First-principles data

PBEsol ΔSCF on r2SCAN+rVV10 geometries predicts that an N atom (bonded to 2 C and Si) of intact adsorbed SiH3(NiPr2) on bare β-Si3N4(0001) (coverage 0.67 per nm²) (remark: not checked against measurements; the surface is metastable, as it has a lower form; at best metastable, as a reacted form is lower) has a N 1s core-electron binding energy shift (ΔCEBE) relative to N attached to 2 C and Si in an isolated SiH$_3$(NiPr$_2$) molecule of 1.14 eV. r2SCAN + one-dimensional multiphonon theory with HSE06 coupling predicts that a Ni-for-Mg substitution (NiMg) in MgO (N↑ − N↓ equivalent to 0 μB at q = +2 and 1 μB at q = +1) (remark: other routes probably dominate; depends on where the coupling is taken; such values missed their lab check badly, and real capture can be far faster) has a direct multiphonon hole capture cross-section at 300 K, charge state +1 of 3.8e-24 cm². DD-RSH-CAM gives a Sc-for-Al substitution (ScAl) in Al$_7$BN$_8$ [Cm] (atomically ordered alloy, substitution at the 4b Wyckoff site, 4 neighbouring N atoms, average site–N distance 1.90 Å) (remark: a further charge may be stable) a highest thermodynamically stable charge state of 2 e. harmonic transition-state theory on rev-vdW-DF2 gives CH$_3$ loss from Al(acac)(CH$_3$)$_2$* giving Al(acac)(CH$_3$)* + CH$_3$* on Cu(111) (acac: acetylacetonate) (remark: this method missed its lab check on barriers) a log10 k$_{fwd}$ (s⁻¹) at 200 °C of 4.7, a log10 k$_{fwd}$ (s⁻¹) at 300 °C of 5.9, a log10 k$_{fwd}$ (s⁻¹) at 400 °C of 6.7, a log10 of the reverse rate constant in s⁻¹ at 300 °C, per site at unit coverages of 5.0 and a log10 γ at 300 °C, γ = reaction probability per gas-surface collision of -5.2. optB88-vdW//rev-vdW-DF2 gives the reaction Ti(C6H6)2(g) + 14 H2(g) + 2 SiH4(g) → TiSi2(s) + 12 CH4(g) (remark: this method missed its lab check, putting depositions too far uphill) a reaction energy from total electronic energies of -14.21 eV, a reaction free energy at 200 °C with each gas at 1 bar of -9.18 eV, a reaction free energy at 300 °C with each gas at 1 bar of -8.69 eV and a reaction free energy at 400 °C with each gas at 1 bar of -8.14 eV. r2SCAN ΔSCF on r2SCAN+rVV10 geometries gives a Si atom (in C3H9Si; bonded to 3 C, and to O of the surface) of reacted SiHMe3 (split into C3H9Si (on Hf and O) and H (on Hf)) on pristine (001) facet of m-HfO$_2$ (surface concentration Γ = 0.95 nm⁻²) (remark: not checked against measurements; the surface is metastable, as it has a lower form; other products may be lower) a core-level Si 2p3/2 binding-energy shift (relative to Si bonded to H and 3 C in gaseous SiHMe3) of 0.59 eV, an initial-state part of the Si 2p3/2 shift (relative to Si bonded to H and 3 C in gaseous SiHMe3) of 1.68 eV and a final-state (screening) part of the Si 2p3/2 shift (relative to Si bonded to H and 3 C in gaseous SiHMe3) of -1.09 eV. r2SCAN meta-GGA predicts that an O atom (bonded to 3 In; to 4 In without the defect; 3.32 Å from the defect) at interstitial H (charge -1; as a hydroxyl; nearest metals In at 2.6 Å, In at 3.0 Å, In at 3.0 Å, In at 3.3 Å and In at 3.3 Å) in amorphous In-Zn mixed oxide with a molar In-to-Zn ratio of 5:1 (remark: such values missed their lab check; a learned potential made the glass; the structure isn't a minimum in HSE06; it may ionize in a larger cell; metals trap two of the electrons, and in HSE06 such forms are almost never as stable as charge +1; includes a lasting rearrangement of the glass) has an electric quadrupole coupling constant C_Q of the O-17 nucleus of -2.21 MHz and an asymmetry parameter of the nuclear quadrupole interaction of 0.88. ωB97M-V/SMD//B3LYP-D4 with 12 explicit outer waters gives [Ag(C$_2$H$_3$O$_2$)$_2$(H$_2$O)]⁻(aq) (T-shaped, singlet, ligand bound by 2 carboxyl O; ligand, in any protonation state: acetate) an intrinsic atomic orbital charge summed over the explicit outer waters of -0.37 e. rev-vdW-DF2 gives the band of the symmetric C-H stretch of CH3 bonded to Si (one mode per cell) at the reacting site after the step SiHMe3 → SiMe3* + H* on pristine Mo(110) slab (1.1 nm² per periodic cell) (remark: the product may have lower forms) an average interatomic distance in the bonds that stretch of 1.104 Å. r2SCAN with a full core hole gives an O atom (neighbours Ga at 1.86 Å (which has 5 O), Zn at 1.95 Å (4 O), Zn at 1.97 Å (4 O), Zn at 2.05 Å (4 O)) in amorphous Ga-Zn mixed oxide with a molar Ga-to-Zn ratio of 1:2 (defect-free quenched configuration #6, spectral broadening 1 eV, measured ZnO peak used as the energy calibration standard) (remark: such values missed their lab check; a learned potential made the glass) an E$_{onset}$ (O K-edge, σ = 0.25 Mb) of 533.01 eV, an intensity-weighted mean energy of the O K-edge absorption (528–548 eV) of 538.72 eV, a position of the 1st of 2 absorption peaks at the O K edge of 537.1 eV and an O K-edge XAS peak position (peak 2 of 2) of 540.7 eV. r2SCAN meta-GGA gives an N dangling bond (backed by three Ga) with added F near the interface of SiO2 on the polar faces of GaN (1.1 Å into the GaN from interface 2, the N face, (000-1), of GaN against SiO2) (remark: one site in one model; the site was built around H, so may be tight; a lower structure may be missing; not checked against measurements) a passivation energy referenced to molecular F$_2$ (negative = exothermic, E$_F$ at mid-gap of GaN) of -1.38 eV and a passivation reaction energy (negative if exothermic) from HF, releasing 1/2 H$_2$, Fermi level at mid-gap of GaN of 1.44 eV. RPBE//rev-vdW-DF2 gives Ni(cyclo[C(CHCH3)CHCHCHCH]) adsorbed on Ni/Si-terminated NiSi(010) (axes b < a < c) (remark: the same calculation in rev-vdW-DF2 missed its lab check; a bond is so stretched that an adsorbate may be little more than its pieces) an energy of formation from Ni(s), CH$_4$(g) and H$_2$(g) of 7.44 eV. binary-encounter-Bethe (BEB) theory on G0W0 levels//ωB97X-D3(BJ) gives gaseous Al(OH2) (name: aquaaluminium) (remark: not checked against measurements; a structure keeps a stray imaginary mode) a total electron-impact ionization cross section at 50 eV of 8.11 Å², a total electron-impact ionization cross section at 70 eV of 7.67 Å², a total electron-impact ionization cross section at 100 eV of 6.87 Å², a total electron-impact ionization cross section at 200 eV of 4.95 Å², a total electron-impact ionization cross section at 500 eV of 2.75 Å² and a total electron-impact ionization cross section at 1000 eV of 1.63 Å². r2SCAN+rVV10 predicts that the reaction AlH2* + F* → Al vacancy + AlH2F(g) at a top Al atom (originally bonded to 6 F) on (01$\bar{1}$2) surface of α-AlF$_3$ at its hexacoordinate site (1.92 nm² slab cell) (remark: not checked against measurements) has a desorption energy of the etching product of 4.89 eV. collision theory for hard spheres 5 Å across gives the gas-phase ligand exchange MoHCl4 + BH3 → MoH2Cl3 + BH2Cl (remark: not checked against measurements; no saddle was found, and the real rate may be far lower; the pair may lose H2 instead) a common logarithm of an upper bound on the second-order rate coefficient in cm³ molecule⁻¹ s⁻¹ at 100 °C in the infinite-pressure limit of -9.2, a common logarithm of an upper bound on the second-order rate coefficient in cm³ molecule⁻¹ s⁻¹ at 200 °C in the infinite-pressure limit of -9.2, a common logarithm of an upper bound on the second-order rate coefficient in cm³ molecule⁻¹ s⁻¹ at 300 °C in the infinite-pressure limit of -9.1 and a common logarithm of an upper bound on the second-order rate coefficient in cm³ molecule⁻¹ s⁻¹ at 400 °C in the infinite-pressure limit of -9.1. GGA-PBEsol predicts that selenium-substituted monoclinic HfO$_2$, space group P21/c, with Se on 6.25% of anion sites (Hf$_{32}$O$_{60}$Se$_4$ periodic cell, no epitaxial constraint, relaxed lattice) has a mean static dielectric constant at fixed strain of 21.3, a lowest principal low-frequency permittivity at constant strain, electronic plus ionic of 17.9, an intermediate principal low-frequency dielectric constant at constant strain, ionic plus electronic of 22.0 and a largest principal static dielectric constant at fixed strain of 24.0. r2SCAN+rVV10 predicts that the band of the wag of NH2 bonded to two Ir (the lower in wavenumber of 2 such; one mode per cell) at the reacting site after the step N2H4 → NH2* + NH2* (N2H4 dissociates at its N-N bond) on bare Ir(111) (1.0 nm² cell) (remark: not checked against measurements; the product may have lower forms) has a surface-normal component of the infrared intensity per cell of 0.0 km/mol. r2SCAN ΔSCF gives an O atom (of a hydroxyl; neighbours In at 2.20 Å (which has 4 O), Zn at 2.30 Å (5 O), In at 2.37 Å (6 O); H at 0.976 Å; 0.98 Å from the defect) at interstitial H (charge -1; as a hydroxyl; nearest metals Ga at 2.7 Å, Zn at 2.7 Å, In at 2.8 Å, In at 3.0 Å and In at 3.2 Å) in In-Ga-Zn oxide (amorphous, 10:1:1 metal atomic ratio) (remark: a learned potential made the glass; it may ionize in a larger cell; metals trap two of the electrons, and in HSE06 such forms are almost never as stable as charge +1; includes a lasting rearrangement of the glass; without the cell's charged background, about 0.2 eV higher per unit of positive charge) an O 1s core-level binding energy shift relative to the O average in the defect-free film of 0.92 eV. RPBE//r2SCAN+rVV10 gives the etch step (*Si)(*SiH)SiI2 → the surface without it + SiI2(g) (SiI2 leaving; once the site has reacted with 1 HI) on hydrogen-terminated silicon (110) with one Si-H bond per top-layer atom (A$_{cell}$ = 1.25 nm²) (remark: r2SCAN+rVV10 missed its lab check on barriers) an activation energy of 0.72 eV and an E(TS) − E(adsorbed products) of 1.01 eV. HSE06 hybrid DFT gives diffusion of Ca-site Cd via Ca vacancies in fluorite CaF$_2$ (path: the lowest for long-range travel, charge -2) (remark: a rival form or path lies close; not checked against measurements) a migration volume ΔV$_m$ = ∂E$_m$/∂P of 12.0 Å^3, a biaxial strain sensitivity of the activation energy for migration, (001) plane, tension positive, signed minimum over orientations of -165 meV/%, a dE_m/dε for in-plane biaxial strain, (001) plane (ε > 0 in tension, max. over orientations) of 0 meV/%, a smallest signed change in migration barrier per unit tensile strain over all orientations, uniaxial stress along [110] of -66 meV/% and an upper limit over orientations of the slope of hopping barrier versus tensile strain, uniaxial loading along [110] of 66 meV/%. PBEsol on HSE06 geometries gives Co on Ti's site in rutile TiO2 [P42/mnm] (charge 0, spin 1/2, about C1 symmetry, nucleus: O with 2 Ti at 1.87 to 2.07 Å and 1 Co at 1.89 Å, 1.89 Å from the atom with the most spin) (remark: a lower, rearranged state exists) an a$_{iso}$(¹⁷O) of -2.26 MHz, a ¹⁷O anisotropic HFCC A$_{aniso}$ (A∥ = A$_{iso}$ + 2A_aniso) of 4.78 MHz, a ¹⁷O quadrupolar coupling constant C$_Q$ of -4.98 MHz and a spin-up minus spin-down electron count in the atom's Voronoi cell of 0.029 electrons. DD-r2SCAN predicts that a B-for-Si substitution (BSi) in Si$_2$N$_2$O [Cmc2$_1$] (N↑ − N↓ equivalent to 1 μB at q = 0 and 0 μB at q = -1) (remark: such values missed their lab check) has a Franck–Condon shift d$_{FC}$ in charge state 0, from the geometry of charge state -1 of 1.06 eV, a Huang–Rhys factor on the q = 0 potential energy surface, starting from the q = -1 structure of 13, an effective phonon energy at charge 0, 0/-1 configuration coordinate of 71 meV, a Franck–Condon shift d$_{FC}$ in charge state -1, from the geometry of charge state 0 of 1.25 eV, a Huang–Rhys factor on the q = -1 potential energy surface, starting from the q = 0 structure of 14 and an effective phonon energy at charge -1, 0/-1 configuration coordinate of 81 meV. r2SCAN ΔSCF gives a Zn atom (neighbours O at 1.93, 1.94, 1.95 and 1.97 Å; nearest metal Ga at 3.10 Å) in In-Ga-Zn oxide (amorphous, 1:2:1 metal atomic ratio) (defect-free quenched configuration #6) (remark: not checked against measurements; a learned potential made the glass) a Zn 2p core-level binding energy shift relative to the Zn average in the defect-free film of -0.45 eV. binary-encounter-Bethe (BEB) theory on G0W0 levels//ωB97X-D3(BJ) predicts that gaseous GaCl2(hfac) (name: dichloro(hexafluoroacetylacetonato)gallium) (remark: not checked against measurements) has a k$_{ion}$ (Maxwellian electrons, k$_{BT}$ = 2 eV) of 2.4e-16 m³/s, a k$_{ion}$ (Maxwellian electrons, k$_{BT}$ = 3 eV) of 2.5e-15 m³/s, a k$_{ion}$ (Maxwellian electrons, k$_{BT}$ = 5 eV) of 2.1e-14 m³/s and a k$_{ion}$ (Maxwellian electrons, k$_{BT}$ = 10 eV) of 1.3e-13 m³/s.